Simulation summary

Sn6Ti6Hf (space group P6/mmm, no. 191) / r²SCAN / number of electrons in occupied 5d states per Hf atom 3.1 / centroid of the occupied Hf 5d PDOS (EF = 0) -1.80 eV / number of electrons in occupied 3d states per Ti atom 3.0 / centroid of the occupied Ti 3d PDOS (EF = 0) -1.55 eV / number of electrons in occupied 5s states per Sn atom 1.4 / centroid of the occupied Sn 5s PDOS (EF = 0) -7.57 eV